DFT results

Within r²SCAN+rVV10, the band of the antisymmetric Si-N stretch of NH bonded to two Si (one mode per cell) at the reacting site after the step N-H* + SiCl4 → N-SiCl3* + HCl on β-Si$_3$N$_4$(0001) functionalized with NH$_2$ at 6.0/nm² and NH at 6.0/nm² (1.5 nm² cell) (remark: the product may have lower forms) is found to have an average interatomic distance in the bonds that stretch of 1.681 angstrom and a longitudinal Cartesian force constant between the bonded atoms of 24.4 eV/Å².
The band of the O-H stretch of OH bonded to Al and Hf (one mode per cell) at the reacting site after the step O-H* + HfCl4 → O-HfCl3* + HCl on amorphous Al2O3 with 7.2 OH per nm² (1.1 nm² cell) was studied in r²SCAN+rVV10 (remark: one small patch, and a learned potential made the glass; other bonds also changed, which the equation doesn't show; the product may have lower forms), where its average interatomic distance in the bonds that stretch equals 0.960 angstrom and its longitudinal Cartesian force constant between the bonded atoms equals 50.1 eV/Å².
Within DFT (PBEsol), the band of the Si-O stretch of OH bonded to Si (mixed with the motion of the slab's own bonds; one mode per cell) at the reacting site after the step O-HfCl3* + H2 → O-HfHCl2* + HCl (earlier: HfCl4 binds at O-H and loses Cl as HCl) on α-cristobalite SiO2(101) with 4.9 single silanols per nm² (1.6 nm² cell) (remark: the product may have lower forms) is found to have an average interatomic distance in the bonds that stretch of 1.641 angstrom.
The band of the antisymmetric C-H stretch of CH3 bonded to Al (2 modes per cell) at the reacting site after the step AlMe2* → AlMe* + Me* (earlier: AlMe3 monomer dissociates at its bond to Me) on bare amorphous InGaZnO$_4$ (1.2 nm² cell) was studied in r²SCAN+rVV10 (remark: one small patch, and a learned potential made the glass; the product may have lower forms), where its average interatomic distance in the bonds that stretch equals 1.095 angstrom and its longitudinal Cartesian force constant between the bonded atoms equals 29.9 eV/Å².
Within DFT (PBEsol), the band of the W-F stretch of F bonded to Mo and W (2 modes per cell) at the reacting site before the step WF5* → WF4* + F* (earlier: WF6 dissociates at its bond to F) on pristine Mo(110) slab (1.1 nm² cell) is found to have an average interatomic distance in the bonds that stretch of 1.981 angstrom.
The band of the C-C stretch of CH3 bonded to C (mixed with the N-C stretch of CH2 bonded to C and N; the lower in wavenumber of 2 such; 3 modes per cell) at the reacting site after the step Si-H* + Hf(NEtMe)4 → Si-Hf(NEtMe)3* + HNEtMe on Si(111), with one H on each top Si atom (1.2 nm² cell) was studied in rev-vdW-DF2 (remark: the product may have lower forms), where its average interatomic distance in the bonds that stretch equals 1.532 angstrom.
Within rev-vdW-DF2, the band of the Hf-O stretch of O bonded to three Hf and Si (mixed with the skeletal bend at Si bonded to two Cl, two O and Si; one mode per cell) at the reacting site after the step O-H* + Si2Cl6 → O-Si(SiCl3)Cl2* + HCl (SiCl3 = trichlorosilyl) on hydroxylated monoclinic HfO2(-111), with 2.3 terminal OH and 2.3 bridging OH per nm² (1.3 nm² cell) (remark: the product may have lower forms) is found to have an average interatomic distance in the bonds that stretch of 2.332 angstrom.
The band of the Ge-P stretch of PH2 bonded to Ge (one mode per cell) at the reacting site after the step PH3(g) → PH2* + H* (at two bonded surface atoms (bare Ge and bare Ge)) on otherwise H-terminated Ge(110) (1.4 nm² cell) was studied in rev-vdW-DF2 (remark: the product may have lower forms), where its average interatomic distance in the bonds that stretch equals 2.365 angstrom.